DFT results

With PBE+SOC, we obtain for fluorite-type LaH₂ [Fm3̄m, #225] (+3% biaxial strain parallel to (001)) a DOS within ~0.2 eV of EF of 0.331 states/eV per atom and a Fermi-surface average of vF of 4.915 10⁵ m/s.

Calculations on B1 NbC with GGA-PBE yield a DOS within ~0.2 eV of EF of 0.372 states/eV per atom, a Fermi-surface average of vF of 7.988 10⁵ m/s, a Hill shear modulus of 202.9 GPa, an E_VRH of 497.4 GPa, an elastic stiffness coefficient c11 of 662.5 GPa and an elastic stiffness coefficient c12 of 121.8 GPa. In experiments on it, the shear modulus is 167 GPa (average shear modulus), the Young's modulus is 580 GPa, the C11 is 620 GPa (rock salt, single crystal) and the C12 is 200 GPa (rock salt, single crystal).